First-principles data

* AlN(0001), with NH2 on three in four of the top Al atoms and NH3 on the rest, carrying the product of Ru(tmm)(CO)3 → Ru(tmm)(CO)2* + CO, H2 adsorbed, in-plane cell area 1.00 nm²: HSE06-D3(BJ)//r2SCAN+rVV10 (remark: not checked against measurements; the polar slab has an unscreened field; the precursor's own reaction is doubtful) molecular adsorption energy (negative if bound) -0.09 eV
* gas-phase ion-pair formation e⁻ + GeMeI3 → GeMeI2⁺ + I⁻ + e⁻: B2GP-PLYP-D3(BJ)//ωB97X-D3(BJ) (remark: not checked against measurements) thermochemical threshold energy at 0 K 6.87 eV
* bare anatase TiO2(101), ordered monolayer of the phosphonic acid C12H27O3P (R-PO(OH)2 → RPO3H* + H*, R = dodecyl, H* on a surface anion), 3.45 molecules per nm², 2 per cell: rev-vdW-DF2 (remark: not checked against measurements) reaction energy per molecule (from the uncoated surface and the gas, negative if favourable) -3.04 eV, reaction energy per area (from the uncoated surface and the gas, negative if favourable) -10.5 eV/nm²
* H-terminated Si(111) with one H per top-layer Si atom, etch step (*Si)2SiBr2 + Br(g) → (*Si)SiBr3 + *Si• (Br• breaking the Si-Si back bond; once the site has reacted with 1 HBr), 1.15 nm² slab cell: rev-vdW-DF2//r2SCAN+rVV10 (remark: r2SCAN+rVV10 missed its lab check on barriers; its electronic state is in doubt; semilocal DFT tends to lower or remove radicals' barriers; the path was followed in a higher electronic state; the saddle covers only a later part of the step; without the halogen atom's spin-orbit coupling) transition-state energy (relative to the separated reactants) -0.94 eV